crystal & space group & theory & result \\
\hline
KLa$_{2}$AgS$_{4}$ & No. 160 & r2SCAN & magnetization M 0.00 μB/atom \\
ThCo$_{2}$GeSi & No. 107 & r2SCAN & density ρ 9.27 g/cc; energy above the convex hull of competing phases -1 meV/atom; cohesive energy 5.44 eV per atom; N(E$_{F}$) 0.51 per eV per atom \\
LaCuBiAs & No. 129 & PBEsol & magnetization M 0.00 μB/atom \\
Er$_{4}$Cu(PO$_{3}$)(C$_{2}$O$_{4}$)$_{2}$(HPO$_{3}$)$_{3}$·8H$_{2}$O & No. 1 & r2SCAN & formation energy -1.78 eV per atom \\